Simulation summary

PET-OMat-S (machine-learned potential) predicts that orthorhombic Hf2 N4 Nb1 Ti1 (Pmmm) has a heat of formation of -1.59 eV atom⁻¹. DFT-PBEsol predicts that monoclinic Cd4 Se1 Te6 Zn3 (Cm) has a heat of formation of -0.41 eV atom⁻¹. DFT (LDA) predicts that PbSi2N4 (I-42d) (remark: doubtful: it includes the strain energy of another functional's geometry) has a heat of formation of -0.55 eV atom⁻¹. DFT-PBEsol predicts that ZrAg (Pm-3m) has a heat of formation of -0.01 eV atom⁻¹.